(OH + H)/Si(100)-(2×1) (one pair per dimer, all OH on one side of the row), surface Si atom (bonded to O and 2 Si, and to C of the adsorbate; 1.4 Å below the adsorbate-free surface's top heavy atom) beside reacted NiCp2 (inserted into a surface Si-Si bond), surface concentration Γ = 0.85 nm⁻²; r2SCAN+rVV10 (remark: the surface is metastable, as it has a lower form; other products may be lower); bonded Si–O distance: 1.67 angstrom; bonded Si–Si distance: 2.36 angstrom; distance from surface Si to the bonded C atom of the adsorbate: 1.91 angstrom
C (Fd-3m), Be on C's site next to Si on C's site, charge -1, spin 1/2, about C3v symmetry, nucleus: Si with 3 C at 1.75 Å and 1 Be at 1.86 Å, part of the defect and with the most spin; HSE06; Voronoi atomic spin population ρ: 0.292 electrons; net s-electron spin within the atom's projector augmented-wave sphere: 0.067 electrons; integrated p spin density inside the atomic PAW sphere: 0.183 electrons; d-orbital spin population in the atom's PAW sphere: 0.006 electrons
amorphous Ga-Zn oxide (Ga:Zn = 2:1), Zn atom (bonded to 3 O; to 4 O without the defect; 3.69 Å from the defect) at an O vacancy holding one H (charge -1; as H on metal; the missing O was bonded to 2 Ga and 1 Zn; nearest metals Zn at 1.8 Å, Ga at 1.8 Å, Ga at 2.4 Å, Ga at 3.0 Å and Ga at 3.2 Å); HSE06 on r2SCAN geometries (remark: such values missed their lab check; a learned potential made the glass; it may ionize in a larger cell; metals trap two of the electrons); ⁶⁷Zn quadrupolar coupling constant C_Q: 36.6 MHz
bare MgO (100) substrate, surface Mg atom (bonded to 5 O, and to I of the adsorbate; level with the adsorbate-free surface's top heavy atom; one of 2 alike) beside intact adsorbed SiH2I2, surface concentration Γ = 0.71 nm⁻²; PBEsol ΔSCF on r2SCAN+rVV10 geometries (remark: its lab check passed, but had no case like this; its calibration, in a metal, may not carry over); BE(Mg 2p3/2) relative to E_vac of the surface prior to adsorption (single-line experimental calibration): 53.69 eV
gas-phase reaction TiH₂Cl₂ + H₂ → TiH₃Cl + HCl; PW6B95-D3(BJ)//ωB97X-D3(BJ) (remark: the same calculation in ωB97M-V missed its lab check on transition metals' reaction enthalpies); ΔH_rxn at 298 K: 199.4 kJ/mol
amorphous Ta3N5, reaction Ta-N + NH3 → Ta-NH2 + H-N of one molecule with one Ta-N bond, at one 2.04 Å bond picked as typical, with the attacked Ta bonded to 6 N, and the leaving N to 4 Ta at angles of 99°, 112° and 127° to the bond; PBE0-D3(BJ) on r2SCAN+rVV10 geometries (remark: a learned potential made the glass; the attacked bond doesn't fully break); theoretical Eg(Γ) at the transition state: 2.95 eV; theoretical Γ-point band gap of the product supercell: 3.04 eV
gaseous TiCpCl2, name: dichloro(cyclopentadienyl)titanium; binary-encounter-Bethe (BEB) theory on G0W0 levels//ωB97X-D3(BJ) (remark: not checked against measurements); total electron ionization cross section at 70 eV: 22.1 Å²; total electron ionization cross section at 100 eV: 21.3 Å²; total electron ionization cross section at 200 eV: 16.8 Å²; total electron ionization cross section at 500 eV: 9.78 Å²; total electron ionization cross section at 1000 eV: 5.92 Å²
transition state for diffusion of F into the Ru/Si-terminated CsCl-type RuSi(110) surface, 1.4 fluorine atoms nm⁻², on the path linking the energetically preferred shallow (≤ 2.15 Å) and deeper (2.15–4.3 Å) subsurface positions; rev-vdW-DF2; vertical offset of F above the highest atoms of the clean substrate: -2.30 angstrom; d_min(F–Si): 1.63 angstrom; Bader net atomic charge Q(F): -0.91 e
amorphous-phase Ga₂O₃, O atom (bonded to 3 Ga; 3.10 Å from the defect) at an O vacancy (charge +2; the missing O was bonded to 3 Ga; nearest metals Ga at 2.0 Å, Ga at 2.2 Å, Ga at 2.6 Å, Ga at 3.1 Å and Ga at 3.4 Å); LAK on r2SCAN geometries (remark: such values missed their lab check; a learned potential made the glass); C_Q (e²qQ/h) of ¹⁷O: 5.56 MHz
the reaction MoCl5* + Zn* → MoCl4* + ZnCl* on Mo(110) precovered with 14.3 Zn per nm², 1.12 nm² cell; rev-vdW-DF2 (remark: this method missed its lab check on clean surfaces' barriers; close to its periodic image, so may depend on the cell's size; the path may rise further; only an estimate, as no saddle converged); Ea relative to separately adsorbed reactants: 0.17 eV
zinc blende BAs, Be-for-B substitution adjacent to an As-on-B antisite defect, ground-state structure at each charge state q; r²SCAN (remark: not checked against measurements); defect relaxation volume in charge state +1 at EF = E_VBM: 22.4 Å³; ΔV_rel (q = +1, EF = EC): 21.2 Å³; (dE_f/dε_∥)_min over orientations, (001) biaxial strain, tension positive, q = +1, EF = E_VBM: -307 meV/%; biaxial strain coefficient of the defect formation energy ((001) plane, tensile positive), highest value over all orientations, charge state +1, Fermi energy at the valence-band edge: -292 meV/%; minimum ∂E_form/∂ε over orientations, uniaxial tension along [110] with lateral relaxation, charge state +1, Fermi level at Ev: -153 meV/%; maximum strain derivative of the defect formation energy over orientations, uniaxial tension along [110], charge state +1, Fermi level at the VBM: -136 meV/%
antiparallel two-layer stack with HfSe₂ below, CdCl₂ above and atomic planes ordered AbC AcB from the bottom up, stacking sequence read from the bottom up, capital letters denote anions, lattice-matched by strain; LDA (remark: not checked against measurements); d_int (distance between the layers' facing atomic planes): 2.923 angstrom; electrostatic potential step Δφ across the slab (vacuum above minus below): 89.5 mV; frequency of the shearing vibration between rigid layers: 15.6 cm^-1; rigid-layer LBM frequency: 31.0 cm^-1